According to r2SCAN meta-GGA, Na as an interstitial at the interface of GaAs on Ge(001) (0.78×10¹⁴ per cm²) has a segregation energy from bulk Ge of -0.06 eV and an energy of segregation to the interface from within GaAs of -0.16 eV.
At the r2SCAN meta-GGA level, Sn-doped NiSi(212)/Si(001) interface (Sn on Si site) (1.69 × 10¹⁴ atoms per square centimeter) (remark: the contact is strongly strained; an idealized interface; this method failed its lab check) shows a segregation energy from bulk Si of -0.52 eV, an energy of segregation to the interface from within NiSi of -0.99 eV and an impurity energy in bulk NiSi relative to bulk silicon of 0.47 eV.
According to r2SCAN meta-GGA, Ge-for-Si substitution at the TiSi2(111)/Si(001) interface, TiSi2 in the C54 phase (0.56 × 10¹⁴ atoms per square centimeter) (remark: an idealized interface; this method failed its lab check) has a segregation energy from bulk Si of -0.03 eV, an E_seg (bulk C54-TiSi2 → interface) of -0.32 eV and an electron Schottky barrier height shift, doped minus undoped of -0.01 eV.
According to HSE06 hybrid DFT, Be in place of Ga at the interface of Pd(001) on GaAs(001) (1.56×10¹⁴ per cm²) (remark: a nearly equal site gives another shift; the reference site may not be converged; a lone dopant may differ; an idealized interface; the same calculation in r2SCAN failed its lab check on Si and Ge) has an energy of segregation to the interface from within GaAs of -0.62 eV.
According to r2SCAN meta-GGA, Fe as an interstitial at the interface of SiO2 on Si(001), abrupt model (1.69×10¹⁴ per cm²) (remark: an idealized interface; this method failed its lab check) has a segregation energy from bulk Si of 0.18 eV and an electron potential energy step due to the dopant, SiO2 side minus Si side of -0.07 eV.
According to r2SCAN meta-GGA, a substitutional Ge impurity (Ga or In site) at the In0.25Ga0.75As/GaAs(001) interface (0.78 × 10¹⁴ atoms per square centimeter) has an energy of segregation to the interface from within GaAs of -0.03 eV and an energy of segregation to the interface from within In0.25Ga0.75As of 0.06 eV.
At the r2SCAN meta-GGA level, nickel impurity on the Ti site at the C49 TiSi2(131)/Si(111) interface (0.65 × 10¹⁴ atoms per square centimeter) (remark: another sort of site lies lower; a nearly equal site gives another shift; an idealized interface; this method failed its lab check) shows an E_seg (bulk C49-TiSi2 → interface) of -1.31 eV and an electron Schottky barrier height shift, doped minus undoped of 0.00 eV.
According to r2SCAN meta-GGA, Se in place of Si at the interface of PtSi(001) on Si(001) (0.84×10¹⁴ per cm²) (remark: the reference site may not be converged; an idealized interface; this method failed its lab check) has a segregation energy from bulk Si of -1.95 eV, an energy of segregation to the interface from within PtSi of -2.55 eV and an impurity energy in bulk PtSi relative to bulk silicon of 0.60 eV.
According to r2SCAN meta-GGA, As substituting for Si at the type-B CoSi2(111)/Si(111) interface (1.95 × 10¹⁴ atoms per square centimeter) (remark: the contact is strongly strained; an idealized interface; this method failed its lab check) has a segregation energy from bulk Si of -0.79 eV, an energy of segregation to the interface from within CoSi2 of -1.02 eV and an impurity energy in bulk CoSi2 relative to bulk silicon of 0.23 eV.
At the HSE06 hybrid DFT level, Cl as an interstitial at the interface of Ti(0001) on 4H-SiC(0001) (3.05×10¹⁴ per cm²) (remark: the contact is strongly strained; a lone dopant may differ; an idealized interface; the same calculation in r2SCAN failed its lab check on Si and Ge) shows an E_seg (bulk 4H-SiC → interface) of -10.16 eV, a segregation energy from bulk Ti of -0.25 eV and a partition energy, bulk Ti minus bulk 4H-SiC of -9.91 eV.
At the r2SCAN meta-GGA level, CoSi2(111)/Si(111) interface (type B) with interstitial H (0.65 × 10¹⁴ atoms per square centimeter) (remark: the contact is strongly strained; an idealized interface; this method failed its lab check) shows a segregation energy from bulk Si of -1.31 eV and an energy of segregation to the interface from within CoSi2 of -0.57 eV.
According to r2SCAN meta-GGA, Cu_i at the AlAs/GaAs(001) heterointerface (0.78 × 10¹⁴ atoms per square centimeter) has an energy of segregation to the interface from within GaAs of -0.10 eV and an energy of segregation to the interface from within AlAs of 0.01 eV.
According to r2SCAN meta-GGA, In substituting for Ga at the Pt(311)/GaN(10-10) interface (2.02 × 10¹⁴ atoms per square centimeter) (remark: an idealized interface; this method failed its lab check on Si and Ge) has an energy of segregation to the interface from within GaN of -0.80 eV and an electron Schottky barrier height shift, doped minus undoped of 0.11 eV.
According to r2SCAN meta-GGA, Sn-doped TiSi(101)/Si(001) interface (Sn on Si site) (1.69 × 10¹⁴ atoms per square centimeter) (remark: an idealized interface; this method failed its lab check) has a segregation energy from bulk Si of -0.29 eV, an energy of segregation to the interface from within TiSi of -1.46 eV, an impurity energy in bulk TiSi relative to bulk silicon of 1.17 eV and an electron Schottky barrier height shift, doped minus undoped of -0.04 eV.
According to HSE06 hybrid DFT, Sc in place of Ti at the interface of TiSi(111) on Si(001) (1.12×10¹⁴ per cm²) (remark: an idealized interface; the same calculation in r2SCAN failed its lab check) has an energy of segregation to the interface from within TiSi of -0.74 eV and an electron Schottky barrier height shift, doped minus undoped of 0.02 eV.
According to r2SCAN meta-GGA, As in place of Ge or Si at the interface of Si0.75Ge0.25 on Si(001) (0.84×10¹⁴ per cm²) (remark: the alloy is an ordered stand-in) has a segregation energy from bulk Si of -0.02 eV and an energy of segregation to the interface from within Si0.75Ge0.25 of 0.03 eV.
According to r2SCAN meta-GGA, As-doped ZrSi2(010)/Si(001) interface (As on Si site) (1.69 × 10¹⁴ atoms per square centimeter) (remark: the contact is strongly strained; an idealized interface; this method failed its lab check) has a segregation energy from bulk Si of -0.64 eV, an energy of segregation to the interface from within ZrSi2 of 0.20 eV and an impurity energy in bulk ZrSi2 relative to bulk silicon of -0.84 eV.
According to HSE06 hybrid DFT, In substituting for Ge or Si at the NiSi0.5Ge0.5(010)/Si0.5Ge0.5(001) interface (1.62 × 10¹⁴ atoms per square centimeter) (remark: an idealized interface; the same calculation in r2SCAN failed its lab check) has an energy of segregation to the interface from within Si0.5Ge0.5 of -1.14 eV, an energy of segregation to the interface from within NiSi0.5Ge0.5 of -0.20 eV, an E(dopant in NiSi0.5Ge0.5) − E(dopant in Si0.5Ge0.5) of -0.94 eV and an electron Schottky barrier height shift, doped minus undoped of 0.05 eV.
At the HSE06 hybrid DFT level, Sb_As substitutional defect at the interface between TiN(001) and In0.5Ga0.5As(001) (1.44 × 10¹⁴ atoms per square centimeter) (remark: an idealized interface; the same calculation in r2SCAN failed its lab check on Si and Ge) shows an energy of segregation to the interface from within In0.5Ga0.5As of -0.37 eV.
At the HSE06 hybrid DFT level, Sb substituting for Si at the type-B NiSi2(111)/Si(111) interface (1.95 × 10¹⁴ atoms per square centimeter) (remark: a nearly equal site gives another shift; the reference site may not be converged; a lone dopant may differ; an idealized interface; the same calculation in r2SCAN failed its lab check) shows a segregation energy from bulk Si of -0.77 eV, an energy of segregation to the interface from within NiSi2 of -1.42 eV and an impurity energy in bulk NiSi2 relative to bulk silicon of 0.65 eV.
At the HSE06 hybrid DFT level, O in an interstitial site at the interface between TiSi(101) and the Si(001) substrate (1.69 × 10¹⁴ atoms per square centimeter) (remark: another sort of site lies lower; an idealized interface; the same calculation in r2SCAN failed its lab check) shows a segregation energy from bulk Si of -0.28 eV, an energy of segregation to the interface from within TiSi of -1.22 eV, an impurity energy in bulk TiSi relative to bulk silicon of 0.94 eV and an electron Schottky barrier height shift, doped minus undoped of -0.08 eV.
At the r2SCAN meta-GGA level, In in place of Si at the interface of TiSi(010) on Si(110) (1.59×10¹⁴ per cm²) (remark: the contact is strongly strained; the reference site may not be converged; an idealized interface; this method failed its lab check) shows a segregation energy from bulk Si of -1.55 eV, an energy of segregation to the interface from within TiSi of -2.55 eV and an impurity energy in bulk TiSi relative to bulk silicon of 1.00 eV.
According to r2SCAN meta-GGA, cobalt impurity on the Ti site at the C49 TiSi2(131)/Si(111) interface (0.65 × 10¹⁴ atoms per square centimeter) (remark: another sort of site lies lower; a nearly equal site gives another shift; an idealized interface; this method failed its lab check) has an E_seg (bulk C49-TiSi2 → interface) of -1.52 eV and an electron Schottky barrier height shift, doped minus undoped of -0.04 eV.
At the r2SCAN meta-GGA level, As-doped NiGe(010)/Ge(001) interface (As on Ge site) (0.78 × 10¹⁴ atoms per square centimeter) (remark: the reference site may not be converged; an idealized interface; this method failed its lab check) shows a segregation energy from bulk Ge of -0.68 eV and an energy of segregation to the interface from within NiGe of -0.24 eV.